DFT results

compound, space group, system, theory, result
La₄O₅, I4/m, -, PBEsol, bulk modulus B0 109 GPa
Ru₄Nb₁₀O₇, P4/mmm, -, "r2SCAN, with independent particles", Im(ñ) of the film at 365 nm 2.94; index of refraction of the film at 365 nm 2.81
SrLaAlSiO6, F-43m, "temperature: 600, mass of: Sr, mass: 138.9", "Boltzmann equation in r2SCAN, with Sr's mass set to 138.9", "directionally averaged κL at 600 K from the r2SCAN phonon BTE with one element's mass altered 6.90 W/m·K; maximum directional κL at 600 K from the r2SCAN phonon Boltzmann transport equation with one element's mass modified 6.90 W/m·K; smallest principal component of the lattice thermal conductivity tensor at 600 K from the Boltzmann transport equation with r²SCAN and a modified mass for one element 6.90 W/m·K; lattice thermal conductivity anisotropy κ_max/κ_min at 600 K with one element's mass changed (BTE, r2SCAN) 1.00; isotopically pure average lattice thermal conductivity at 600 K (r2SCAN, BTE, one element's mass changed) 6.90 W/m·K; mean relative phonon linewidth at 600 K (BTE, r2SCAN, one element's mass changed) 3.90 %"
Ti₂NbO, P2₁, -, r2SCAN+rVV10, magnetic moment 0.0 μ_B/atom
CuTi₆Nb₃O₂₀, P2/c, spin polarisation off, HSE06, calculated band-gap energy 1.5 eV
TlYO3, P-3c1, -, r²SCAN, optical permittivity ε_opt 4.89; lowest zone-center optical phonon frequency -164 cm-1; wavenumber of the highest vibrational mode at the Brillouin zone center with TO–LO splitting 590 cm-1
NaSi₂As₃, Cc, -, a fit to the RPA's screening (on r2SCAN's bands), range-separation parameter μ 1.15 Å⁻¹
U₈VMo₂Tc(010), Pmmm, -, r2SCAN+rVV10, surface energy 2.6 J m-2
RhGeTe, Pbca, "temperature: 600, bands: hse06, doping: 21", r2SCAN's bands fitted to HSE06's (with spin-orbit coupling), HSE06+SOC band gap of the bands used (negative for band overlap) 0.64 eV
Li₃Se₄, C2/m, -, r2SCAN+D4, formation energy per atom -0.8 eV atom⁻¹
InSiSe₃, R-3, carriers: electrons, "PBEsol, with HSE06's band energies", acoustic-phonon resistivity share ρac/ρ for electrons (nearest 5%) 0.00 %; electron density-of-states effective mass (HSE06) 0.16 mₑ
HgAl₂SnAs₄, I-4, "temperature: 300, grain: 50", "Boltzmann equation in PET-MAD, on a structure that the potential relaxed and DFT didn't", "mean lattice thermal conductivity κL at room temperature (BTE, machine learning potential) 5.63 W/m·K; lattice thermal conductivity along the most conductive direction at room temperature from the Boltzmann transport equation with a machine-learned potential 6.01 W/m·K; smallest principal value of the MLIP-based BTE lattice thermal conductivity tensor at room temperature 4.85 W/m·K; κL anisotropy (max/min) at room temperature from the phonon BTE with an ML potential 1.24; average lattice thermal conductivity without isotope scattering at room temperature from the Boltzmann transport equation with a machine-learned interatomic potential 5.72 W/m·K; mean relative phonon linewidth at room temperature (BTE, machine-learning potential) 0.87 %"
ScSi₃Te₆, R3, -, r2SCAN+D4, formation energy per atom -0.4 eV atom⁻¹
MgVSiO₄, Imma, -, Boltzmann equation in r2SCAN+U, "proportion of κ_lat due to intermode phonon tunnelling at room temperature (Boltzmann transport, r²SCAN+U) 4.00 %; mean relative phonon linewidth at room temperature (BTE, r2SCAN+U) 0.70 %"
InGaTeSe, P6₃mc, -, HSEsol, magnetic moment 0.0 μ_B/atom
SrMgMo₃O₈, P6₃mc, temperature: 300, Boltzmann equation in r2SCAN+U, "κl,avg (300 K, phonon BTE, r2SCAN+U) 8.74 W/m·K; smallest principal value of the r2SCAN+U lattice thermal conductivity tensor at room temperature 3.51 W/m·K; κ_lat anisotropy (most conductive over least conductive direction) at room temperature calculated with r2SCAN+U 3.2; average frequency-normalised phonon broadening at room temperature at the r2SCAN+U level 1.7 %; proportion of κ_lat due to intermode phonon tunnelling at room temperature (Boltzmann transport, r²SCAN+U) 4.00 %"